Simulation summary

trigonal GeSi11C12 (space group P31m) was studied in r²SCAN+rVV10, where its density equals 3.49 g/cm³, its energy above competing phases equals 35 meV/atom and its cohesive energy equals 6.49 eV/atom.
Within DFT-r2SCAN, triclinic SrLa8Zr7N16 (space group P-1) is found to have a density of 7.11 g/cm³, a cohesive energy of 6.35 eV/atom and a states at Fermi level of 0.246 per eV per atom.
CsNb3SnSb4 (space group P6/mmm) was studied in r²SCAN+rVV10, where its shear modulus equals 19 GPa and its Young's modulus equals 48 GPa.
tetragonal Ti4Al3Si (space group I4/mmm) was studied in DFT-r2SCAN, where its net moment equals 0.00 μB/atom.
Be2GaVN4 (space group I-42m) was studied in DFT-r2SCAN, where its shear modulus equals 114 GPa and its Young's modulus equals 287 GPa.
monoclinic Sr3Sn4As4 (space group C2/m) was studied in r²SCAN+rVV10, where its shear modulus equals 25 GPa and its Young's modulus equals 64 GPa.
the orthorhombic Rh3BO6 (120) surface (space group Pnma) was studied in DFT-r2SCAN (remark: may be polar), where its surface energy equals 1.56 J/m2.
Within DFT-r2SCAN, tetragonal NdOsGeSi2 (space group I4mm) (remark: 4f moments left out) is found to have a net moment of 0.00 μB/atom.
Within DFT-r2SCAN, the (310) surface of CaO (space group I4/m) is found to have a surface energy of 0.61 J/m2. In the lab, CaO (Fm-3m) shows a mean surface energy of 1.31 J/m² (296 K, total surface energy, heat of solution).
Within a fit to the RPA's screening (on r²SCAN's bands), trigonal Sr3Ga3Ge2TaO14 (space group P321) is found to have an inverse range of the screening of 1.39 Å⁻¹.
Within DFT-HSE06, orthorhombic Cu2Al2Te3Se (space group P2221) is found to have a net moment of 0.00 μB/atom.
Within HSEsol, monoclinic CuMg7Hg23BS32 (space group Cm) is found to have a density of 6.45 g/cm³ and an energy above competing phases of 35 meV/atom.
Ca3BiCuTi3O12 (space group P1) was studied in DFT-r2SCAN, where its volume equals 11.3 Å³/atom.
Within DFT-r2SCAN, orthorhombic LaPd2 (space group Cmcm) is found to have a density of 9.18 g/cm³, an energy above competing phases of 22 meV/atom, a cohesive energy of 4.88 eV/atom and a states at Fermi level of 0.43 per eV per atom.
Within DFT-r2SCAN, HfTi3 (space group P63/mmc) is found to have a shear modulus of 53 GPa and a Young's modulus of 138 GPa.
tetragonal Er5TlGa2 (space group I4/mcm) was studied in DFT-r2SCAN (remark: 4f moments left out), where its net moment equals 0.00 μB/atom.